Simulation summary

compound; case; theory; remark; result
H-terminated Si(100)-(2×1), one H per dimer atom; "etch step (*Si)2(*SiH)GeH + HCl(g) → (*Si)2GeHCl + *SiH2 (HCl breaking the Ge-Si dimer bond; Ge in place of the reacting Si atom), 1.18 nm² surface cell"; RPBE//r²SCAN+rVV10; not checked against measurements; "adsorption energy before reaction (negative if bound) 0.08 eV; reaction energy (from the separated reactants to the product) -0.14 eV"
α-cristobalite SiO2(101) with 4.9 single silanols per nm²; "reaction O-Hf(NEtMe)2(OH)* + H2O → O-Hf(NEtMe)(OH)2* + HNEtMe (co-reactant's ligand exchange; following O-H* + Hf(NEtMe)4 → O-Hf(NEtMe)3* + HNEtMe and then O-Hf(NEtMe)3* + H2O → O-Hf(NEtMe)2(OH)* + HNEtMe; the grafted Hf is bonded to one O and one OH of the surface), 1.63 nm² cell"; r²SCAN+rVV10; not checked against measurements; "adsorption energy before reaction (negative if bound) -0.84 eV; reaction energy (from the separated reactants to the separated products) -0.34 eV; reaction energy (from the separated reactants to the separated products, at the best site found) -0.60 eV; reaction energy (from the separated reactants to the adsorbed products, before desorption) -1.18 eV; desorption energy of the gaseous product 0.84 eV"
adsorbate-free Si-terminated Ge(001) surface with 2×1 periodicity; reaction PH3(g) → PH2* + H* (dissociative adsorption) at the two atoms of one dimer (bare Si and bare Si), 2.56 nm² surface cell; HSE06-D3(BJ)//r²SCAN+rVV10; not checked against measurements; "adsorption energy before reaction (negative if bound) -1.37 eV; reaction energy (from the separated reactants to the product) -2.42 eV"